Calculated properties

With LAK on r2SCAN geometries, we obtain for a hydroxyl's H at interstitial H (charge -1; with two electrons trapped on metals) in amorphous In-Zn oxide (In:Zn = 1:5) (remark: such values missed their lab check, which had only other elements; a learned potential made the glass; most sites may ionize in a larger cell; some sites include a lasting rearrangement of the glass; most sites are probably less stable than at charge +1) a size of the quadrupole coupling C_Q of ²H (mean over 8 sites) of 0.220 MHz, a size of the quadrupole coupling C_Q of ²H (lowest of 8 sites) of 0.140 MHz, a size of the quadrupole coupling C_Q of ²H (highest of 8 sites) of 0.301 MHz, a scatter (1σ) of the size of the quadrupole coupling C_Q of ²H (over 8 sites) of 0.062 MHz, a size of the quadrupole coupling C_Q of ²H (mean over the 3 sites where its O is bonded to 1 In and 2 Zn) of 0.228 MHz and a size of the quadrupole coupling C_Q of ²H (mean over the 3 sites where its O is bonded to 3 Zn) of 0.192 MHz.
Calculations on a hydroxyl's H at interstitial H (charge -1; with two electrons trapped on metals) in non-crystalline InGaZnO₄ with HSE06 on r2SCAN geometries (remark: such values missed their lab check, which had only other elements; a learned potential made the glass; some sites may ionize in a larger cell; some sites aren't minima in HSE06; most sites include a lasting rearrangement of the glass; most sites are probably less stable than at charge +1) yield a size of the quadrupole coupling C_Q of ²H (mean over the 7 sites where its O is bonded to 1 Ga and 1 Zn) of 0.216 MHz, a size of the quadrupole coupling C_Q of ²H (mean over the 3 sites where its O is bonded to 1 Ga and 2 Zn) of 0.259 MHz, a size of the quadrupole coupling C_Q of ²H (mean over the 5 sites where its O is bonded to 2 In and 1 Zn) of 0.247 MHz, a size of the quadrupole coupling C_Q of ²H (mean over the 11 sites where its O is bonded to 1 In and 1 Ga) of 0.241 MHz, a size of the quadrupole coupling C_Q of ²H (mean over the 5 sites where its O is bonded to 1 In, 1 Ga and 1 Zn) of 0.229 MHz and a size of the quadrupole coupling C_Q of ²H (mean over the 3 sites where its O is bonded to 1 In and 1 Zn) of 0.250 MHz.
Calculations on an H on metal at interstitial H (charge -1) in amorphous In-Ga oxide (In:Ga = 1:1) with HSE06 on r2SCAN geometries (remark: such values missed their lab check, which had only other elements; a learned potential made the glass; some sites include a lasting rearrangement of the glass; most sites probably have a lower form) yield a size of the quadrupole coupling C_Q of ²H (mean over 16 sites) of 0.071 MHz, a size of the quadrupole coupling C_Q of ²H (lowest of 16 sites) of 0.042 MHz, a size of the quadrupole coupling C_Q of ²H (highest of 16 sites) of 0.108 MHz, a scatter (1σ) of the size of the quadrupole coupling C_Q of ²H (over 16 sites) of 0.020 MHz, a size of the quadrupole coupling C_Q of ²H (mean over the 3 sites where it's bonded to 2 In) of 0.059 MHz and a size of the quadrupole coupling C_Q of ²H (mean over the 8 sites where it's bonded to 1 In and 1 Ga) of 0.083 MHz.
With LAK on r2SCAN geometries, we obtain for an H on metal at an O vacancy holding one H (charge +1) in amorphous oxide of In and Zn in the atomic ratio 5:1 (remark: such values missed their lab check, which had only other elements; a learned potential made the glass) a size of the quadrupole coupling C_Q of ²H (mean over 6 sites) of 0.053 MHz, a size of the quadrupole coupling C_Q of ²H (lowest of 6 sites) of 0.041 MHz, a size of the quadrupole coupling C_Q of ²H (highest of 6 sites) of 0.081 MHz and a scatter (1σ) of the size of the quadrupole coupling C_Q of ²H (over 6 sites) of 0.014 MHz.
With r2SCAN meta-GGA, we obtain for an H on metal at interstitial H (charge -1) in amorphous oxide of In and Zn in the atomic ratio 1:1 (remark: such values missed their lab check, which had only other elements; a learned potential made the glass; some sites may ionize in a larger cell; some sites include a lasting rearrangement of the glass; most sites probably have a lower form) a size of the quadrupole coupling C_Q of ²H (mean over 16 sites) of 0.057 MHz, a size of the quadrupole coupling C_Q of ²H (lowest of 16 sites) of 0.030 MHz, a size of the quadrupole coupling C_Q of ²H (highest of 16 sites) of 0.094 MHz, a scatter (1σ) of the size of the quadrupole coupling C_Q of ²H (over 16 sites) of 0.017 MHz, a size of the quadrupole coupling C_Q of ²H (mean over the 3 sites where it's bonded to 2 In) of 0.049 MHz and a size of the quadrupole coupling C_Q of ²H (mean over the 6 sites where it's bonded to 1 In and 1 Zn) of 0.070 MHz.
With r2SCAN meta-GGA, we obtain for a hydroxyl's H at interstitial H (charge -1; with two electrons trapped on metals) in amorphous 2:3:1 indium-gallium-zinc oxide (remark: such values missed their lab check, which had only other elements; a learned potential made the glass; some sites may ionize in a larger cell; some sites include a lasting rearrangement of the glass; most sites are probably less stable than at charge +1) a size of the quadrupole coupling C_Q of ²H (mean over 8 sites) of 0.214 MHz, a size of the quadrupole coupling C_Q of ²H (lowest of 8 sites) of 0.180 MHz, a size of the quadrupole coupling C_Q of ²H (highest of 8 sites) of 0.279 MHz and a scatter (1σ) of the size of the quadrupole coupling C_Q of ²H (over 8 sites) of 0.030 MHz.
Calculations on an H on metal at an O vacancy holding two H (charge +2) in amorphous 1:2:1 indium-gallium-zinc oxide with LAK on r2SCAN geometries (remark: such values missed their lab check, which had only other elements; a learned potential made the glass; some sites include a lasting rearrangement of the glass) yield a size of the quadrupole coupling C_Q of ²H (mean over 4 sites) of 0.058 MHz, a size of the quadrupole coupling C_Q of ²H (lowest of 4 sites) of 0.047 MHz, a size of the quadrupole coupling C_Q of ²H (highest of 4 sites) of 0.082 MHz and a scatter (1σ) of the size of the quadrupole coupling C_Q of ²H (over 4 sites) of 0.016 MHz.
Calculations on an H on metal at an O vacancy holding one H (charge -1; with two electrons trapped on metals) in amorphous 1:1:4 indium-gallium-zinc oxide with r2SCAN meta-GGA (remark: such values missed their lab check, which had only other elements; a learned potential made the glass; most sites may ionize in a larger cell; some sites include a lasting rearrangement of the glass; most sites are probably less stable than at charge +1) yield a size of the quadrupole coupling C_Q of ²H (mean over 12 sites) of 0.062 MHz, a size of the quadrupole coupling C_Q of ²H (lowest of 12 sites) of 0.048 MHz, a size of the quadrupole coupling C_Q of ²H (highest of 12 sites) of 0.083 MHz, a scatter (1σ) of the size of the quadrupole coupling C_Q of ²H (over 12 sites) of 0.012 MHz, a size of the quadrupole coupling C_Q of ²H (mean over the 3 sites where it's bonded to 1 Ga and 1 Zn) of 0.064 MHz and a size of the quadrupole coupling C_Q of ²H (mean over the 5 sites where it's bonded to 2 Zn) of 0.062 MHz.
Calculations on an H on metal at interstitial H (charge -1) in amorphous In-Ga-Zn oxide (In:Ga:Zn = 5:1:6) with LAK on r2SCAN geometries (remark: such values missed their lab check, which had only other elements; a learned potential made the glass; some sites include a lasting rearrangement of the glass; most sites probably have a lower form) yield a size of the quadrupole coupling C_Q of ²H (mean over 16 sites) of 0.050 MHz, a size of the quadrupole coupling C_Q of ²H (lowest of 16 sites) of 0.015 MHz, a size of the quadrupole coupling C_Q of ²H (highest of 16 sites) of 0.077 MHz, a scatter (1σ) of the size of the quadrupole coupling C_Q of ²H (over 16 sites) of 0.016 MHz, a size of the quadrupole coupling C_Q of ²H (mean over the 6 sites where it's bonded to 1 In and 1 Zn) of 0.055 MHz and a size of the quadrupole coupling C_Q of ²H (mean over the 4 sites where it's bonded to 2 Zn) of 0.048 MHz.
Calculations on a hydroxyl's H at interstitial H (charge -1; with two electrons trapped on metals) in amorphous 2:1:1 indium-gallium-zinc oxide with r2SCAN meta-GGA (remark: such values missed their lab check, which had only other elements; a learned potential made the glass; most sites may ionize in a larger cell; some sites aren't minima in HSE06; most sites include a lasting rearrangement of the glass; most sites are probably less stable than at charge +1) yield a size of the quadrupole coupling C_Q of ²H (mean over 27 sites) of 0.234 MHz, a size of the quadrupole coupling C_Q of ²H (lowest of 27 sites) of 0.095 MHz, a size of the quadrupole coupling C_Q of ²H (highest of 27 sites) of 0.300 MHz, a scatter (1σ) of the size of the quadrupole coupling C_Q of ²H (over 27 sites) of 0.053 MHz, a size of the quadrupole coupling C_Q of ²H (mean over the 5 sites where its O is bonded to 2 In and 1 Zn) of 0.255 MHz and a size of the quadrupole coupling C_Q of ²H (mean over the 6 sites where its O is bonded to 3 In) of 0.232 MHz.
With LAK on r2SCAN geometries, we obtain for a hydroxyl's H at interstitial H (charge -1; with two electrons trapped on metals) in amorphous 4:1:1 indium-gallium-zinc oxide (remark: such values missed their lab check, which had only other elements; a learned potential made the glass; some sites may ionize in a larger cell; some sites aren't minima in HSE06; some sites include a lasting rearrangement of the glass; most sites are probably less stable than at charge +1) a size of the quadrupole coupling C_Q of ²H (mean over 16 sites) of 0.237 MHz, a size of the quadrupole coupling C_Q of ²H (lowest of 16 sites) of 0.146 MHz, a size of the quadrupole coupling C_Q of ²H (highest of 16 sites) of 0.295 MHz, a scatter (1σ) of the size of the quadrupole coupling C_Q of ²H (over 16 sites) of 0.046 MHz, a size of the quadrupole coupling C_Q of ²H (mean over the 3 sites where its O is bonded to 2 In) of 0.223 MHz and a size of the quadrupole coupling C_Q of ²H (mean over the 3 sites where its O is bonded to 2 In and 1 Zn) of 0.199 MHz.
With HSE06 on r2SCAN geometries, we obtain for an H on metal at an O vacancy holding one H (charge +1) in amorphous 1:1:2 indium-gallium-zinc oxide (remark: such values missed their lab check, which had only other elements; a learned potential made the glass; some sites include a lasting rearrangement of the glass) a size of the quadrupole coupling C_Q of ²H (mean over 17 sites) of 0.055 MHz, a size of the quadrupole coupling C_Q of ²H (lowest of 17 sites) of 0.034 MHz, a size of the quadrupole coupling C_Q of ²H (highest of 17 sites) of 0.085 MHz and a scatter (1σ) of the size of the quadrupole coupling C_Q of ²H (over 17 sites) of 0.015 MHz.